Simulation summary

Calculations on the (001) surface of CaIn3Bi2 [C2/c] (13.4 Å film) with DFT-HSE06 yield a calculated band gap of 0.00 eV. Calculations on $\mathrm{V_{Ge}}$[0] in CuCrGeS$_4$ [C2/m] (28-atom supercell) with SCAN+rVV10 (remark: doubtful: the moment doesn't fit the electron count, so bands are partly filled on this k-mesh) yield a net spin moment of the cell of 1.028 μB and a largest spin moment on one atom of 2.698 μB. Calculations on a (100) film of Fe2Pt2Ni5 (about 12 Å thick (on the ordered crystal's own axes)) with DFT-HSE06 yield a net magnetic moment of 1.27 μB per atom. With DFT-HSE06, we obtain for In$_4$AlAsSb$_4$(010) surface [Imm2] (9.0-Å-thick slab) a calculated smallest direct gap of 1.214 eV. Calculations on $\mathrm{As_{Ga}}$[0] (site 2 of 4) in In$_2$Ga$_4$As$_5$Sb [Pm] (vs. pure elements, 24 atoms/cell) with PET-OMat-S (machine-learned potential) yield a formation energy of 1.56 eV. Calculations on In$_6$NP$_3$As$_2$ [Cm] with DFT-HSE06 yield a calculated gap between filled and empty levels of 0.055 eV. Calculations on $\mathrm{Bi_{Pd}}$ in MoSi2-type Ti$_2$Pd [I4/mmm] (substitution level 1/9) with DFT-HSE06 (remark: doubtful) yield a substitution energy of 1.60 eV. With PET-MAD-S 1.6 (machine-learned potential), we obtain for $\mathrm{V_{N}}$[0] in Y$_4$CNSe$_2$ [P2/m] (vs. pure elements, 32 atoms/cell) a formation energy of 4.09 eV. Calculations on $\mathrm{Pd_{Fe}}$[0] (next to 4 Fe, 6 Pd and 2 Pt) in Fe$_3$PtPd$_2$ [Cmmm] (vs. pure elements, 36 atoms/cell) with SevenNet-l3i5 (machine-learned potential) yield a formation energy of -0.17 eV. With DFT-HSE06, we obtain for TiTa$_3$Nb$_2$Ge$_3$ [R3] (remark: doubtful: the cell and its end members may not have kept one structure) an energy of mixing from TiNb5Ge3 and TiTa5Ge3 in the R3 structure of 5.035 meV/atom. With DFT-PBEsol, we obtain for YbPdIr [Imma] (remark: doubtful: two programs disagree under PBEsol) a volume of 17.6 Å³ per atom. Calculations on Cd2SSe [Pmmn] with DFT-r2SCAN yield a volume of 21.6 Å³ per atom. Calculations on Y substituting for Sc in a sheet of ScI3 (1 in 8) with r2SCAN+D3(BJ)-ATM yield an electron affinity of 4.05 eV. Calculations on the (110) surface of ScZrRuFe [F-43m] (11.1 Å film) with vdW-DF-cx yield a net magnetic moment of 0.19 μB per atom. Calculations on $\mathrm{Sn_{Zn}}$ in Mg$_4$Au$_2$Zn [R$\bar{3}$m] (substitution level 1/7) with mBEEF (remark: doubtful: it includes the strain energy of another functional's geometry) yield a substitution energy of 0.55 eV. Calculations on $\mathrm{Zn_{Al}}$ (site 1 of 2) in RuNiCu$_2$Al$_4$ [Amm2] (substitution level 1/16) with DFT-r2SCAN yield a substitution energy of 0.66 eV. Calculations on YZrAs(100) surface [P4/nmm] (4.1-Å-thick slab) with DFT-PBEsol yield a surface energy of 1.50 J/m². With DFT-PBEsol, we obtain for Pd$_7$GaAs$_2$(100) surface [I4/mmm] (5.9-Å-thick slab) a work function of 4.60 eV. Measurements on SiO2 (phase not stated) find a band gap of 9.0 eV (300 K). Calculations on keatite (SiO2) [P43212] with HSEsol yield a calculated widest gap near the Fermi level of 7.498 eV and a calculated gap between filled and empty levels of 7.498 eV. With DFT-HSE06, we obtain for the (100) surface of ThCuAsO [P4/nmm] (5.9 Å film) (remark: doubtful: it includes the strain energy of another functional's geometry) a surface energy of 1.50 J/m². Calculations on CoCrP$_2$ [P2$_1$/m] with SevenNet-l3i5 (machine-learned potential) yield a bulk modulus of 184 GPa. With DD-RSH-CAM, we obtain for a neutral Li vacancy (next to 5 Li, 4 N and 1 V) in Li7VN4 [P42/nmc] (48-atom cell) a calculated widest gap near the Fermi level of 2.833 eV, a calculated gap between filled and empty levels of 1.532 eV, a net spin moment of the cell of 1 μB and a largest spin moment on one atom of 0.433 μB. With DFT-r2SCAN, we obtain for the (11-20) surface of LiBC [P63/mmc] (6.9 Å film) an ionization potential of 4.61 eV. With OFR2, we obtain for Pd$_3$Cu$_2$In(010) surface [Cmmm] (18.5-Å-thick slab) a density of states within about 0.2 eV of the Fermi level of 0.291 states/eV per atom.